Calculated properties

junction between Ga0.25In0.75As and In0.375Al0.625As0.6875Sb0.3125, strained to In0.25Al0.75As (110) by HSE06 + spin-orbit coupling -> Ec(In0.375Al0.625As0.6875Sb0.3125) - Ec(In0.75Ga0.25As) 0.671 eV, Ev(In0.75Ga0.25As) - Ev(In0.375Al0.625As0.6875Sb0.3125) -0.0338 eV, computed band gap of Ga0.25In0.75As 0.495 eV, computed band gap of In0.375Al0.625As0.6875Sb0.3125 1.13 eV
rhombohedral AlF3(11-20) with a cubic BaNbO3(110) overlayer by r2SCAN+rVV10 with HSE06 band edges (remark: this method failed a lab check: a barrier's change between two metals on one substrate) -> barrier height ΦBn 2.53 eV, barrier height ΦBp 8.22 eV
Fm-3m Li2O(111) on P63/mmc K3P(0001) by r2SCAN+rVV10 with HSE06 band edges -> Ev(Li2O) - Ev(K3P) -2.42 eV, Ec(Li2O) - Ec(K3P) 3.37 eV
rock-salt NaI(100)/orthorhombic BaI2(001) junction by r2SCAN+rVV10 with HSE06 band edges -> Ev(NaI) - Ev(BaI2) -0.285 eV, Ec(NaI) - Ec(BaI2) 0.287 eV
orthorhombic TiSi(001) grown on cubic ZnS(110) by r2SCAN+rVV10 -> minimum distance across the interface d_min 2.21 Å, interfacial dipole -0.718 eV
film of Ni(001) on B-type pentoxide-structured Nb2O5(100) by r2SCAN+rVV10 -> interface distance d_int 1.68 Å
Im-3m Mo(100) on Pnma TiSi(210) by r2SCAN+rVV10 -> work of interfacial separation 3.98 J/m2, minimum distance across the interface d_min 2.39 Å, interfacial contact potential -0.432 eV
cubic SrO(100) with a D03 LaMg3(100) overlayer by r2SCAN+rVV10 with HSE06 band edges (remark: this method failed a lab check: a barrier's change between two metals on one substrate) -> barrier height ΦBn 0.646 eV, barrier height ΦBp 4.13 eV
HgCdS2 in I-42d by r2SCAN+rVV10 -> volume per atom 25 Å^3/atom
junction between InAs and InP0.625As0.375, strained to InAs0.625P0.375 (001) by HSE06 + spin-orbit coupling -> Ec(InAs0.375P0.625) - Ec(InAs) 0.291 eV, Ev(InAs) - Ev(InAs0.375P0.625) 0.260 eV, computed band gap of InAs 0.312 eV, computed band gap of InP0.625As0.375 0.864 eV
rutile RuO2(110) grown on CsCl-type PrHg(100), lattice match 4 by r2SCAN+rVV10 -> work of interfacial separation 5.45 J/m2, minimum distance across the interface d_min 2.23 Å, interfacial contact potential 2.54 eV
marcasite-type NiSb2(101) grown on tetragonal SnF4(001) by r2SCAN+rVV10 -> minimum distance across the interface d_min 2.61 Å, interfacial dipole -2.26 eV